Computed values

GGA-PBEsol run on Sc2CS (space group P63/mmc), Sb substituting for S, 1 in 8 finished: substitution energy = 4.08 eV